Calculated properties

A bismuth-for-sulfur substitution (Bi_S) in Ag2ZnIn2S5 (#8) was studied in the study of a defect in HSE06 (with r2SCAN's lattice and size correction), where its depth of the defect donor level from the conduction band edge (HSE06 hybrid functional) equals 0.88 eV, its acceptor transition level of the defect above the valence band maximum (HSE06) equals 1.26 eV and its deepest defect transition level measured from the nearer of the VBM and CBM (HSE06) equals 0.41 eV.
Within r2SCAN+rVV10, Pt2Ag3 (R-3m) is found to have a calculated density of 14.84 g cm⁻³, an E_hull (compound itself excluded from the hull) of 1 meV/atom, a cohesive energy (E_coh) of 4.38 eV per atom and a DOS(E_F) of 0.36 per eV per atom.
BaSe2S (#113) (start: HSE06) was studied in G₀W₀@HSE06, where its lowest direct QP gap from one-shot GW starting from HSE06 equals 2.68 eV and its minimum direct gap minus fundamental gap (G0W0 on HSE06) equals 0.10 eV.
Within HSE06, Hg5Se4S (R3m) is found to have a computed band gap of 0.00 eV.
Ca2Pd4Al3 (#64) was studied in r2SCAN, where its bulk modulus equals 100 GPa.
Within r2SCAN, olivine-type LiNiAsO4 is found to have a ΔH_f of -1.60 eV per atom.
the KAg2SbS4(001) surface (#121) was studied in r2SCAN (remark: may be polar), where its surface energy σ equals 0.60 J/m².
Cu8SnS6 (Pmn21) was studied in HSE06, where its net magnetic moment μ equals 0.00 Bohr magnetons per atom.
HgCdAsI (#51) was studied in r2SCAN+rVV10, where its net magnetic moment μ equals 0.00 Bohr magnetons per atom.
The (01-15) surface of Hf2ZrC2 (R-3m) was studied in r2SCAN, where its surface energy σ equals 1.97 J/m².
Within r2SCAN, the AuZr15O32(101) surface (#121) is found to have a surface energy σ of 1.41 J/m².
the Sm2Pd5Cu5(012) surface (#47) was studied in r2SCAN, where its E_vac − E_F equals 3.74 eV.